Computed values

GaFeGe [Fddd, orthorhombic] / r2SCAN meta-GGA / density of states within about 0.4 eV of the Fermi level 0.433 states/eV per atom / spin polarisation near the Fermi level -12.95 % / largest spin moment on one atom 1.844 μB
LaAu4Ag2 [I4/mmm], Pb substituting for Ag, 25% Pb / r²SCAN+SOC / density of states within about 0.4 eV of the Fermi level 0.396 states/eV per atom
Bi3Sn3Cu5Au [P3m1, trigonal] / r2SCAN meta-GGA / density of states within about 0.4 eV of the Fermi level 0.383 states/eV per atom
Ta3RuSe8 [Cm], neutral Ta vacancy (site 1 of 2), 24-atom cell / r2SCAN meta-GGA / density of states within about 0.4 eV of the Fermi level 0.551 states/eV per atom
Co2CaB2N [I4/mmm, tetragonal], P substitutional on N (P(N)), sublattice concentration 1/5 / HSEsol / density of states within about 0.4 eV of the Fermi level 0.168 states/eV per atom / spin polarisation near the Fermi level -24.23 % / net spin moment of the cell 4.517 μB / largest spin moment on one atom 1.478 μB
Ni7Sc3B2 [C2/m, monoclinic], Ag substitutional on Ni (Ag(Ni)) (site 3 of 3), sublattice concentration 1/21 / DFT (PBEsol) / density of states within about 0.4 eV of the Fermi level 0.612 states/eV per atom
CaZn2AlSn [F222] / DFT-LDA (remark: doubtful) / density of states within about 0.4 eV of the Fermi level 0.253 states/eV per atom
Ag2SrGeSi [I4mm, tetragonal], As substitutional on Si (As(Si)), sublattice concentration 1/5 / r²SCAN+SOC / density of states within about 0.4 eV of the Fermi level 0.282 states/eV per atom
NiCoTi2Si2 [Pmc21, orthorhombic], neutral Ni antisite on the Ti site (Ni(Ti)) (next to 4 Co, 2 Ni and 5 Si), supercell size: 24 atoms / r²SCAN+rVV10 (remark: doubtful: the average over energy may be far from the value at the Fermi level itself, and can even change the other way) / density of states within about 0.4 eV of the Fermi level 0.715 states/eV per atom
Pd7SeTe8 [C2/m], middle pair / r2SCAN meta-GGA / density of states within about 0.4 eV of the Fermi level 0.520 states/eV per atom
D019 SnTi3, Pb substitutional on Sn (Pb(Sn)), 25% Pb-doped / HSE06 hybrid DFT / density of states within about 0.4 eV of the Fermi level 0.780 states/eV per atom
ordered W0.75Mo0.25 [C2/m, monoclinic], neutral W-site vacancy (V(W)) (site 3 of 3), supercell size: 32 atoms / AM05 / density of states within about 0.4 eV of the Fermi level 0.526 states/eV per atom